With DFT (r2SCAN), we obtain for AgScHfS<sub>4</sub> (silver scandium hafnium sulfide) [Imma] (at a temperature of 600 K) a phonon thermal conductivity along the a axis of 1.5 W/mK, a b-axis lattice thermal conductivity of 1.4 W/mK and a LTC along the c-axis of 1.2 W/mK. Calculations on NiCr2S4 [C2/m] with DFT (r2SCAN) yield a nickel phonon band centre of 153 cm-1, a chromium phonon band centre of 228 cm-1 and a sulfur phonon band centre of 274 cm-1. With HSE06 + spin-orbit coupling, we obtain for hole-type charge carriers in SrSn<sub>3</sub>Se<sub>4</sub> (strontium tin selenide) [Pm] a Seebeck coefficient S at T = 300 K and doping concentration 1e+18 cm⁻³ of 374 μV/K, a Seebeck coefficient S at T = 300 K and doping concentration 1e+19 cm⁻³ of 187 μV/K and a Seebeck coefficient S at T = 300 K and doping concentration 1e+20 cm⁻³ of 49 μV/K. Calculations on the Nb-Ga compound Nb<sub>5</sub>Ga<sub>4</sub> [P6<sub>3</sub>/mcm] with DFT (r2SCAN) yield a percentage change in lattice constant a for a volume change of 1% of 0.33 and a Δc/c<sub>0</sub> in percent at a ΔV/V<sub>0</sub> of 1% of 0.34.